formula  symmetry  system  functional  remark  result
Br1 O1 Pr1  P4/nmm  Hᵢ  DD-RSH-CAM  4f levels left out  transition level (1+/1-) above Ev 4.23 eV; transition level (1+/1-) below Ec 2.19 eV
β-Si3N4  P63/m  B on Si's site next to Ge on Si's site  PBE0  some electrons of B_Si–Ge_Si(-3) may be the host's own  transition level (1-/3-) above Ev 5.56 eV
Li2HfF6  P-31m  Sc on Hf's site  r2SCAN with HSE06 band edges  further charges may be stable  acceptor level (0/1-) above Ev 3.32 eV; acceptor level (0/1-) below Ec 6.58 eV
AcScF6  R-3  interstitial F  r2SCAN with HSE06 band edges  -  donor level (1+/0) above Ev 1.19 eV; donor level (1+/0) below Ec 7.85 eV; acceptor level (0/1-) above Ev 2.34 eV; acceptor level (0/1-) below Ec 6.70 eV